r2SCAN run on Zn7P10 [Fdd2] finished: main Raman peak position = 428 1/cm, area percentage of the strongest Raman peak = 27, Raman efficiency of the strongest peak = 3500 ×10⁻⁹ per cm per sr, summed Raman efficiency ΣS_i (all peaks) = 13000 ×10⁻⁹ per cm per sr, average electronic dielectric constant = 12.03